When orthorhombic RbPbI₂Br in Pmmm, no. 47 (under an applied pressure of 4 GPa) is calculated with SCAN, the hole effective mass (harmonic mean over directions) is 0.249 m_e.